Within optB88-vdW//rev-vdW-DF2, the reaction Pt(CH3)3(Cp)* → Pt(CH2)(CH3)2(Cp)* + H* on Si-terminated PtSi(011) (axes b < a < c) precovered with 2.5 H per nm² (1.58 nm² cell) (remark: the same calculation in rev-vdW-DF2 missed its lab check on clean surfaces' barriers; any barrier to entering the layer is left out) is found to have a transition-state energy referenced to the vapor-phase reactant of 0.11 eV.